Calculated properties

Calculations on the NiZnSn₂ (101̄0) surface [P3̄m1] (3.6 Å thick film) with PBE yield a workfunction of 4.2 eV. With PBEsol, we obtain for the WGeSi (001) surface [C2/m] (12.1 Å thick film) a workfunction of 4.9 eV.